[LAK on r2SCAN geometries] a-InGaZnO4 model prepared by cooling at 270 K/ps, O atom (bonded to 2 Ga and 1 Zn at 1.80 to 1.97 Å), sample 3, generated by quenching, no defect introduced (remark: such values missed their lab check; a learned potential made the glass): C_Q(¹⁷O) = 4.83 MHz